DFT results

r²SCAN run on beta-MoB in Cmcm finished: molybdenum 4d density of states at the Fermi energy per eV per molybdenum atom = 0.74, boron 2p density of states at the Fermi energy per eV per boron atom = 0.090
r²SCAN run on Bi1 Mg2 O4 in No. 12 finished: bismuth 6s density of states at the Fermi energy per eV per bismuth atom = 0.31, bismuth 6p density of states at the Fermi energy per eV per bismuth atom = 0.006, oxygen 2p density of states at the Fermi energy per eV per oxygen atom = 0.21
r²SCAN run on Au6 Mg1 Sn1 in No. 123 finished: gold 5d density of states at the Fermi energy per eV per gold atom = 0.095, tin 5s density of states at the Fermi energy per eV per tin atom = 0.11, tin 5p density of states at the Fermi energy per eV per tin atom = 0.63
r2SCAN+rVV10 run on As4 Ba3 Pt2 Zn2 in No. 164 finished: barium 5d density of states at the Fermi energy per eV per barium atom = 0.26, platinum 5d density of states at the Fermi energy per eV per platinum atom = 0.81, zinc 3d density of states at the Fermi energy per eV per zinc atom = 0.003, arsenic 4s density of states at the Fermi energy per eV per arsenic atom = 0.015, arsenic 4p density of states at the Fermi energy per eV per arsenic atom = 0.57
r²SCAN run on Au4 Ga1 Sn1 in No. 12 finished: gold 5d density of states at the Fermi energy per eV per gold atom = 0.11, gallium 4s density of states at the Fermi energy per eV per gallium atom = 0.14, gallium 4p density of states at the Fermi energy per eV per gallium atom = 0.44, tin 5s density of states at the Fermi energy per eV per tin atom = 0.11, tin 5p density of states at the Fermi energy per eV per tin atom = 0.62
r²SCAN run on Au2 Pd9 V1 in No. 123 finished: vanadium 3d density of states at the Fermi energy per eV per vanadium atom = 1.90, palladium 4d density of states at the Fermi energy per eV per palladium atom = 1.01, gold 5d density of states at the Fermi energy per eV per gold atom = 0.26
r²SCAN run on Al2 Mg1 Zn6 in No. 71 finished: zinc 3d density of states at the Fermi energy per eV per zinc atom = 0.009, aluminum 3p density of states at the Fermi energy per eV per aluminum atom = 0.23
r²SCAN run on In9 Rh4 Zr11 in No. 65 finished: zirconium 4d density of states at the Fermi energy per eV per zirconium atom = 0.67, rhodium 4d density of states at the Fermi energy per eV per rhodium atom = 0.31, indium 5s density of states at the Fermi energy per eV per indium atom = 0.024, indium 5p density of states at the Fermi energy per eV per indium atom = 0.18
r²SCAN run on Ag2 Au1 Mn1 in No. 139 finished: manganese 3d density of states at the Fermi energy per eV per manganese atom = 0.29, silver 4d density of states at the Fermi energy per eV per silver atom = 0.040, gold 5d density of states at the Fermi energy per eV per gold atom = 0.050
r²SCAN run on V3Mn in Pm-3n finished: vanadium 3d density of states at the Fermi energy per eV per vanadium atom = 0.86, manganese 3d density of states at the Fermi energy per eV per manganese atom = 1.27
r²SCAN run on Ag2 Ca5 Zn1 in No. 140 finished: calcium 3d density of states at the Fermi energy per eV per calcium atom = 0.60, silver 4d density of states at the Fermi energy per eV per silver atom = 0.026, zinc 3d density of states at the Fermi energy per eV per zinc atom = 0.005
r²SCAN run on Mn1 Ni2 Y2 in No. 71 finished: yttrium 4d density of states at the Fermi energy per eV per yttrium atom = 0.93, manganese 3d density of states at the Fermi energy per eV per manganese atom = 0.51, nickel 3d density of states at the Fermi energy per eV per nickel atom = 0.33
r2SCAN+rVV10 run on Eu11 Sb12 Zn6 in No. 12 finished: europium 5d density of states at the Fermi energy per eV per europium atom = 0.10, europium 4f density of states at the Fermi energy per eV per europium atom = 0.25, zinc 3d density of states at the Fermi energy per eV per zinc atom = 0.002, antimony 5s density of states at the Fermi energy per eV per antimony atom = 0.004, antimony 5p density of states at the Fermi energy per eV per antimony atom = 0.064
r²SCAN run on As1 Co2 Ge1 Sr1 in No. 107 finished: strontium 4d density of states at the Fermi energy per eV per strontium atom = 0.23, cobalt 3d density of states at the Fermi energy per eV per cobalt atom = 0.65, germanium 4s density of states at the Fermi energy per eV per germanium atom = 0.032, germanium 4p density of states at the Fermi energy per eV per germanium atom = 0.22, arsenic 4s density of states at the Fermi energy per eV per arsenic atom = 0.022, arsenic 4p density of states at the Fermi energy per eV per arsenic atom = 0.24
r²SCAN run on Ag2 Mg1 Sr2 in No. 12 finished: strontium 4d density of states at the Fermi energy per eV per strontium atom = 0.64, silver 4d density of states at the Fermi energy per eV per silver atom = 0.027
r²SCAN run on Al9 La1 Rh2 in No. 141 finished: lanthanum 5d density of states at the Fermi energy per eV per lanthanum atom = 0.61, lanthanum 4f density of states at the Fermi energy per eV per lanthanum atom = 0.18, rhodium 4d density of states at the Fermi energy per eV per rhodium atom = 0.28, aluminum 3p density of states at the Fermi energy per eV per aluminum atom = 0.23